First-principles data

HfO<sub>7</sub>TiY<sub>2</sub> [No. 8], biaxially strained by +1% in the (100) plane, cell otherwise fixed
functional: PBEsol
mean distance to the nearest neighbour: 1.949 Å
shortest distance from Hf to its first shell of neighbours: 1.957 Å
longest distance from Hf to its first shell of neighbours: 2.005 Å

Ba<sub>3</sub>Hf<sub>2</sub>O<sub>9</sub>Zr [No. 164]
functional: SevenNet-0+D3(BJ) (machine-learned potential)
volume: 14.8 Å³ per atom